Sn₃CSi₁₂ (P3m1) was studied in MACE-MPA-0 (machine-learned potential), where its c44 equals 29.78 GPa, its largest normal-mode wavenumber at the simulation cell's Brillouin-zone center equals 496.7 cm⁻¹ and its mixing energy relative to SnSi₃ and CSi₃ in the P3m1 structure equals 7.446 meV atom⁻¹.
Within PET-OMat-S (machine-learned potential), CaCoNiAs₂ (I4̄m2) is found to have a c44 of 47.43 GPa.